First-principles data

compound, space group, functional, ρ_calc [g/cm³], average nearest-neighbor distance ⟨dNN⟩ [Å], cell parameter a [Å], cell parameter along the c axis [Å], mean bond length between the C site and its 4 nearest neighbours [Å], measured
hexagonal CO₂, "P6₂22, No. 180", DFT (PBEsol), 3.009, 1.389, 4.258, 4.640, 1.389, "CO2 (solid, Pa-3): density = 1.56 g/cm³ (solid)"